formula  symmetry  system  functional  remark  result
the reaction MoH2(Cp)* → MoH2* + (Cp)* on Si-terminated Mo3Si(110)  -  -  rev-vdW-DF2  this method missed its lab check  forward barrier E_a,fwd, referenced to the adsorbed reactant 2.42 eV
HfZrO4  Pc  C on O's site next to C on O's site, polar orthorhombic phase, Hf and Zr in alternate (001) planes, charge +2, at a 3-fold site of O, C1 symmetry  r2SCAN  -  length of the defect's C-C bond 1.250 Å; total spin moment m_spin 0 μ_B
beta-strontium disilicide  -  DFT-r2SCAN optimised crystal structure  r²SCAN with spin–orbit coupling + Boltzmann transport with a constant mean free path  the same calculation in r2SCAN missed its lab check  apparent Hall density at T = 295 K based on the magnitude of the average R_H 6.95 ×10²² cm⁻³; μ_Hall/ℓ (T = 295 K, MFP ℓ in nm) 0.367 cm² V⁻¹ s⁻¹
clean TiN(100)  -  reaction ZnEt2 → C4H9Zn* + H* (by C-H scission, on the surface's metal atoms; ZnEt2 = diethylzinc), 1.16 nm² slab cell, gas phase at 10 Pa  transition-state theory on rev-vdW-DF2//r²SCAN+rVV10  this method missed its lab check on sticking probabilities  Arrhenius activation energy for reaction from the adsorbed state (250 °C) 1.62 eV; log10 of the first-order rate constant for reaction of the adsorbed species, in s⁻¹, at 250 °C -3.0; log10 of the rate constant of the reverse reaction in s⁻¹ at 250 °C 6.4; log10 of the probability of reaction per gas-surface collision at 250 °C -12.3
amorphous HfO2 with 6.7 OH/nm²  -  reaction C3H7O* + H* → iPrOH at a full inhibitor layer of isopropanol (bound by iPrOH + OH* → C3H7O* + H2O; 5.0 per nm²), in-plane cell area 1.19 nm²  transition-state theory on HSE06-D3(BJ)//r²SCAN+rVV10  r2SCAN+rVV10 missed its lab check on layers' densities and losses; one patch of a glass that a learned potential made  Arrhenius activation energy for the forward reaction (250 °C) 0.50 eV; log10(k_f/s⁻¹) at 250 °C 8.5; log10 of the rate constant of the reverse reaction in s⁻¹ at 250 °C 9.9; Arrhenius desorption energy E_des of the gaseous product, T = 250 °C 0.85 eV; lg(k_des/s⁻¹) for gaseous product desorption, T = 250 °C 9.4
thermal ALD of Rh on Rh(111) from Rh(acac)(CO)2, then AlH3(N(CH3)3)  -  doses: 10 Pa for 2 s then 100 Pa for 10 s, with 5 s purges, acac: acetylacetonate  a mean-field microkinetic model on optB88-vdW//rev-vdW-DF2 (worse than guessing on published processes)  this model missed its lab check; the model has no sink for the precursor's carbon, so any that stays limits growth; saturation is unsure, as dense layers rebuild the surface; the cycles deposit an excess of the co-reactant's metal, with solid RhAl favoured; the co-reactant alone keeps depositing its own metal  net Rh gain per ALD cycle at a substrate temperature of 100 °C 0.044 atoms/nm²
an adlayer of NO on Ni(111)  -  0.85 nm² cell  rev-vdW-DF2  not checked against measurements; a forced packing, past saturation  E_ads per adsorbate at 16.5 nm⁻² (average, negative = bound) -1.82 eV
germanium  -  N_Ge, at the measured lattice, charge 0, spin 1/2, about C3v symmetry, nucleus: Ge with 1 N at 2.10 Å and 3 Ge at 2.50 Å, 3.44 Å from the atom with the most spin  PBEsol on HSE06 geometries  probably depends on the cell's size; sensitive to the k-mesh; rough, as it's sensitive to the k-mesh; the isotropic part lacks core polarization  ⁷³Ge isotropic HF parameter a 0.74 MHz; ⁷³Ge axial hyperfine parameter b (defined by A∥ = a + 2b) -1.70 MHz
ClF3 on clean C54-TiSi2(001)  -  coverage 0.64 per nm², reacted: split into Cl (on Ti) and 3 × F (on Ti), 3 Cl-F bonds opened  r²SCAN+rVV10  not checked against measurements; the thin slab distorts; the surface is metastable, as it has a lower form  energy change on reactive adsorption of the gas-phase molecule (negative if exothermic) -15.04 eV
c-CeO2(110) (fluorite, Fm-3m, free-standing slab, 4 cation layers)  -  clean surface  HSE06 on r²SCAN+rVV10 geometries  not checked against measurements; the k-mesh can miss a band edge  bulk-referenced electron affinity (average of the two surfaces) 2.65 eV
H/Si(110) (H-capped everywhere but the reacting site)  -  band of the Si-H stretch of SiH bonded to Ge and two Si (one mode per cell) at the reacting site after the step SiH2Cl* → SiH* + HCl(g) (at two bonded surface atoms (Ge-SiH2Cl and Ge-H)), 1.3 nm² per periodic cell  rev-vdW-DF2  not checked against measurements; the product may have lower forms  infrared intensity per cell for polarization perpendicular to the surface 7.5 km/mol
indium phosphide  -  Ti_In, +1 charge state, 1 × 10²⁰ defects per cm³, excluding phonon scattering by free carriers  r²SCAN + T-matrix and Boltzmann transport  this method missed its lab check on dopants that give free carriers; the defect's scattering is probably a little low  κ_ph at 300 K for a 20 nm phonon-boundary scattering length 3.80 W/(m·K); κ_ph at 300 K for a 100 nm phonon-boundary scattering length 8.40 W/(m·K); κ_ph at 300 K for a 1000 nm phonon-boundary scattering length 16.9 W/(m·K)
palladium monosilicide  Pnma, No. 62  Pd_i  r²SCAN + dilute-defect thermodynamics  not checked against measurements  effective E_f of the defect in stoichiometric material at low T 2.20 eV
α-quartz SiO2  P3221  C on Si's site next to interstitial Cu, charge 0, spin 1/2, about C2 symmetry, nucleus: Cu with 2 O at 1.78 Å and 1 C at 1.91 Å, part of the defect and with the most spin  HSE06  not checked against measurements  ⁶³Cu quadrupole coupling constant C_Q -37.8 MHz; electric field gradient asymmetry parameter 0.45
NbAu2  P6/mmm, No. 191  J ∥ [0001] on (10-10), single crystal, Fuchs-Sondheimer-type diffuse surfaces with p = 0  PBEsol + a Boltzmann size-effect model  not checked against measurements; its bulk resistivity comes from a calculation that missed its lab check; the phonons aren't converged; the lattice has imaginary phonons at 295 K in one or more functionals  line resistivity at 295 K (5 nm CD, aspect ratio 1) 14.3 μΩ cm; line resistivity at 295 K (10 nm CD, aspect ratio 1) 12.4 μΩ cm; line resistivity at 295 K (20 nm CD, aspect ratio 1) 11.2 μΩ cm
4H-SiC  P63mc  Ni on Si's site, 4H polytype, charge +1, spin 1/2, on the hexagonal site of Si, about Cs symmetry, nucleus: Ni with 4 C at 1.92 to 1.94 Å, part of the defect and with the most spin  DD-PBE0 on HSE06 geometries  transition-metal guests' couplings missed their lab check; the orbital term is left out, and may be large  ⁶¹Ni anisotropic hyperfine interaction constant b (A_∥ = a + 2b) -44.3 MHz
an isolated pair of neutral Sc and Tl atoms  -  lowest electronic state found, the interaction energy over the bare nuclei's repulsion  scalar-relativistic r²SCAN  not checked against measurements  Coulomb screening factor for atoms 0.7 Å apart 0.0213; Coulomb screening factor for atoms 0.8 Å apart 0.0146; Coulomb screening factor for atoms 0.9 Å apart 0.0103
subsurface phosphorus occupying an interstitial position in Si-terminated tetragonal MoSi2(112)  -  1.2 P atoms/nm², lowest-energy site within 2.15 Å below the surface  r²SCAN+rVV10 on rescaled rev-vdW-DF2 geometries  the same calculation in rev-vdW-DF2 missed its lab check on pure metals; a host atom moved far off its site; metastable, as a structure with a displaced host atom lies over 1 eV lower  incorporation energy of P with μ_P = E(PH3) − 3/2 E(H2) (gas-phase molecules, negative when exothermic) 3.83 eV; energy relative to adsorbed P 4.82 eV
GaAs (F-43m) with Te on 3.12% of the As sites (6.9×10²⁰ cm⁻³)  -  periodic array of neutral dopants, at the undoped r2SCAN lattice, no spin-orbit coupling  TASK on r²SCAN geometries  not checked against measurements  undoped-host L-valley offset E_L − E_c 0.337 eV; dopant-induced change in the L-valley offset from the conduction band edge -0.014 eV
a Si dangling bond (backed by two O and one Si) near the interface of SiO2 on Si(001) (model 2)  -  0.9 Å into the amorphous SiO2 from interface 1, total charge 0, reaction: Si• + HF → Si-F + H  HSE06  one path at one site in one model; a route with other bond changes is lower; the released atom ends up bonded, not free; an end point may not be fully relaxed; more than one step, with one saddle converged; the path dips below its start; not checked against measurements  forward reaction barrier 1.00 eV
electron-impact ion-pair formation from gas-phase SnH2(CO) giving SnH(CO)⁺ and H⁻  -  -  B2GP-PLYP-D3(BJ)//ωB97X-D3(BJ)  not checked against measurements  minimum energy thermochemically required for the reaction at 0 K 8.98 eV
pair of neutral Ca and Pb atoms in vacuum  -  putative electronic ground state  scalar-relativistic r²SCAN  -  E_HOMO at R = 0.3 Å -4.77 eV; E_HOMO at R = 0.35 Å -4.58 eV; E_HOMO at R = 0.4 Å -3.30 eV; E_HOMO at R = 0.45 Å -2.95 eV; E_HOMO at R = 0.5 Å -2.99 eV; E_HOMO at R = 0.6 Å -3.33 eV
surface reaction MoF2(ads) → MoF(ads) + F(ads) on the Mo/N-terminated (001) plane of β-Mo2N  -  -  rev-vdW-DF2  this method puts whole depositions too far uphill  reaction energy at infinite separation of the adsorbed species 0.26 eV
Ir(SiH3)(CO)3(g) dissociating to Ir(CO)3(g) and SiH3(g)  -  -  r²SCAN-D4//ωB97X-D3(BJ)  not checked against measurements  bond dissociation energy (BDE) at 0 K 2.95 eV
the aqueous cleavage of the Si-O bond of Si(OH)3-OPO(OH)2 (a cluster model of phosphosilicate glass) by acid hydrolysis with H3O⁺  -  3 further explicit waters, etchant at 1 mol/L, associative path  PBE0-D3(BJ)/SMD//B3LYP-D4  this method missed its lab check; the change with temperature is unreliable; probably too high, as the hydronium must stay beside the bond  log10 of the per-bond transition state theory rate in s⁻¹ at 80 °C in 1 M etchant 3.4; log10 of the per-bond transition state theory rate in s⁻¹ at 160 °C in 1 M etchant 3.1
gas-phase dissociative ionization e⁻ + GeH3Me → GeH2Me + H⁺ + 2 e⁻  -  -  B2GP-PLYP-D3(BJ)//ωB97X-D3(BJ)  not checked against measurements  minimum energy thermochemically required for the reaction at 0 K 17.11 eV
amorphous Ga2O3  -  O atom (bonded to 3 Ga; 2.58 Å from the defect) at an O vacancy (charge 0; the missing O was bonded to 3 Ga; nearest metals Ga at 1.4 Å, Ga at 1.5 Å, Ga at 2.3 Å, Ga at 3.2 Å and Ga at 3.6 Å)  r2SCAN  such values missed their lab check; a learned potential made the glass  ¹⁷O quadrupole coupling C_Q (eQV_zz/h) 5.70 MHz; quadrupolar asymmetry parameter η_Q 0.36
amorphous Si3N4 film surface with NH2 and NH site densities of 4.3 and 4.3 nm⁻², respectively  -  reaction N-H* + Ru(EtCp)(dmpd) → N-Ru(EtCp)* + Hdmpd (Ru(EtCp)(dmpd) = (2,4-dimethylpentadienyl)(ethylcyclopentadienyl)ruthenium), 1.16 nm² slab cell, gas phase at 10 Pa  transition-state theory on HSE06-D3(BJ)//r²SCAN+rVV10  r2SCAN+rVV10 missed its lab check on sticking probabilities; crowded by its periodic images; its edge-sharing tetrahedra may be unusually reactive; one patch of a glass that a learned potential made; the saddle may be that of another motion; the slab has a lower form  Arrhenius activation energy for reaction from the adsorbed state (250 °C) 1.30 eV; log10 of the first-order rate constant for reaction of the adsorbed species, in s⁻¹, at 250 °C 1.0; log10 of the rate constant of the reverse reaction in s⁻¹ at 250 °C 9.5; log10 of the site-normalised forward rate (s⁻¹) at 250 °C, reverse step neglected -3.6
gaseous HfF4(NCMe)⁺  -  doublet, rearranged, cation of: (acetonitrile)tetrafluorohafnium  ωB97X-D3(BJ)  -  Hirshfeld charge on Hf 1.19 e; lowest Hirshfeld partial charge on any F atom -0.22 e; most positive Hirshfeld charge on a single F atom 0.04 e; Hirshfeld atomic spin population of hafnium 0.05; lowest Hirshfeld atomic spin density among the F atoms 0.00; maximum Hirshfeld spin population on a single F atom 0.04
Mg/Sn co-substituted wurtzite GaN with cation-site fractions of 8.33% Mg and 8.33% Sn  -  zero external stress, random alloy modelled by one Ga40Mg4Sn4N48 SQS  HSE06  not checked against measurements  square of the thickness-mode electromechanical coupling factor k_t 2.6 %
diffusion of the Ir vacancy along the coincidence interface of IrAl(110) with Ta-terminated WC-type TaN(0001)  -  coincidence-site match of 9:16 surface cells, θ = 5.9°, TaN strain -0.4%, -4.2%  PBEsol  the same calculation in r2SCAN missed its lab check; an idealized interface  ΔE_m ([001]) 3.60 eV; ΔE_m ([1-10]) 3.60 eV; lowest-direction migration energy relative to bulk -0.98 eV; migration barrier in the easiest direction minus the bulk's, plus the segregation energy -0.16 eV
hydrogenated a-Si containing 10 atomic percent hydrogen (represented by H12Si108)  -  reaction Si-Si + NH3 → Si-NH2 + H-Si of one molecule with one Si-Si bond, one 2.49 Å Si–Si′ bond selected for low TS energy, attacked Si with 4 Si nearest neighbors, leaving Si′ with 4, ∠Si–Si′–Si = 82°, 111°, 132° from this bond  rev-vdW-DF2 on r²SCAN+rVV10 geometries  the same calculation in r2SCAN+rVV10 missed its lab check on reaction energies; a learned potential made the glass; some cells of the glass have a lower form  reaction energy relative to the gas-phase molecule and the pristine glass (negative = exothermic) -0.53 eV